Calculated properties

Crystal & System & Theory & Remark & Result \\
\hline
amorphous SiO2 with 4.1 OH per nm² & reaction O-H* + Hf(MeCp)2Me(OMe) → O-Hf(MeCp)2Me* + MeOH (Hf(MeCp)2Me(OMe) = methoxo(methyl)bis(methylcyclopentadienyl)hafnium) at a full inhibitor layer of (dimethylamino)trimethylsilane (bound by SiMe3(NMe2) + H* → SiC3H9* + C2H7N; 2.8 per nm²), less one molecule per cell,, 1.45 nm² cell, gas at 10 Pa & transition-state theory on HSE06-D3(BJ)//r2SCAN+rVV10 & not checked against measurements; one patch of a glass that a learned potential made; the separated products may be too high; the slab has a lower form; with estimated vibrations & Arrhenius activation energy of desorption of the gaseous product (250 °C) 0.45 eV; log10 of the rate constant of desorption of the gaseous product in s⁻¹ (250 °C) 12.5 \\
non-crystalline TiO2 with 4.1 surface OH groups per square nanometer & reaction O-H* + Ru(EtCp)2 → O-Ru(EtCp)* + EtCpH (Ru(EtCp)2 = bis(ethylcyclopentadienyl)ruthenium) at a full inhibitor layer of 3-hexyne (bound by hexyne + H* → C6H11*; 2.7 per nm²), less one molecule per cell,, A = 1.46 nm², P = 10 Pa & transition-state theory on HSE06-D3(BJ)//r2SCAN+rVV10 & not checked against measurements; one patch of a glass that a learned potential made; the separated products may be too high; with estimated vibrations & Arrhenius activation energy of desorption of the gaseous product (250 °C) 1.19 eV; log10 of the rate constant of desorption of the gaseous product in s⁻¹ (250 °C) 6.8 \\
non-crystalline Al2O3 with 7.2 surface OH groups per square nanometer & reaction O-H* + Hf(MeCp)2Me2 → O-Hf(MeCp)2Me* + CH4 (Hf(MeCp)2Me2 = dimethylbis(methylcyclopentadienyl)hafnium), A = 2.22 nm², P = 10 Pa & transition-state theory on rev-vdW-DF2//r2SCAN+rVV10 & not checked against measurements; one patch of a glass that a learned potential made; the slab has a lower form & Arrhenius activation energy of desorption of the gaseous product (250 °C) 0.10 eV; log10 of the rate constant of desorption of the gaseous product in s⁻¹ (250 °C) 12.7 \\
non-crystalline HfO2 with 6.7 surface OH groups per square nanometer & reaction O-H* + Ru(EtCp)2 → O-Ru(EtCp)* + EtCpH (Ru(EtCp)2 = bis(ethylcyclopentadienyl)ruthenium), A = 1.19 nm², P = 10 Pa & transition-state theory on optB88-vdW//r2SCAN+rVV10 & not checked against measurements; one patch of a glass that a learned potential made & Arrhenius activation energy of desorption of the gaseous product (250 °C) 1.33 eV; log10 of the rate constant of desorption of the gaseous product in s⁻¹ (250 °C) 5.9 \\
non-crystalline Ta2O5 with 4.7 surface OH groups per square nanometer & reaction O-H* + MoOCl4 → O-MoOCl3* + HCl, A = 1.27 nm², P = 10 Pa & transition-state theory on r2SCAN+rVV10 & not checked against measurements; one patch of a glass that a learned potential made; other bonds change too; the slab has a lower form & Arrhenius activation energy of desorption of the gaseous product (250 °C) 0.44 eV; log10 of the prefactor of desorption of the gaseous product in s⁻¹ (250 °C) 15.0; log10 of the rate constant of desorption of the gaseous product in s⁻¹ (250 °C) 10.8 \\
a-Si3N4 with 4.3 NH2/nm² and 4.3 NH/nm² & reaction NH2* + OctPO3H2 → C8H18O3P* + NH3 (OctPO3H2 = octylphosphonic acid), A = 2.33 nm², P = 10 Pa & transition-state theory on rev-vdW-DF2//r2SCAN+rVV10 & not checked against measurements; its edge-sharing tetrahedra may be unusually reactive; one patch of a glass that a learned potential made; other bonds change too; the slab has a lower form; with estimated vibrations & Arrhenius activation energy of desorption of the gaseous product (250 °C) 0.71 eV; log10 of the rate constant of desorption of the gaseous product in s⁻¹ (250 °C) 9.5 \\
4H-SiC(0001), with one OH on each top Si atom & reaction O-H* + MoO2Cl2 → O-MoO2Cl* + HCl, 0.98 nm² cell, gas at 10 Pa & transition-state theory on optB88-vdW//r2SCAN+rVV10 & not checked against measurements; on the hexagonally stacked one of this polytype's two terraces & Arrhenius activation energy of desorption of the gaseous product (250 °C) 0.28 eV; log10 of the rate constant of desorption of the gaseous product in s⁻¹ (250 °C) 11.7 \\
Ru(0001) (clean surface) & reaction CH3O3S* + H2 → MeSO3H + H* at a full inhibitor layer of methanesulfonic acid (bound by MeSO3H → CH3SO3* + ½ H2; 5.7 per nm²), A = 1.57 nm², P = 10 Pa & transition-state theory on optB88-vdW//r2SCAN+rVV10 & r2SCAN+rVV10 missed its lab check on layers' densities and losses; the reference surface relaxed to a lower form & Arrhenius activation energy of desorption of the gaseous product (250 °C) 1.07 eV; log10 of the rate constant of desorption of the gaseous product in s⁻¹ (250 °C) 8.4 \\